First-principles data

With PBEsol on HSE06 geometries, we obtain for a W interstitial in monoclinic hafnium oxide (charge -3, spin 1/2, about C1 symmetry, nucleus: Hf with 7 O at 2.06 to 2.35 Å and 1 W at 2.73 Å, 2.73 Å from the atom with the most spin) (remark: hardly checked against measurements for such a metal; this charge is never the stable one; the isotropic part lacks core polarization) a ¹⁷⁷Hf Fermi contact hyperfine interaction of 20.6 MHz and a ¹⁷⁷Hf anisotropic hyperfine parameter b (A∥ = a + 2b) of 1.90 MHz.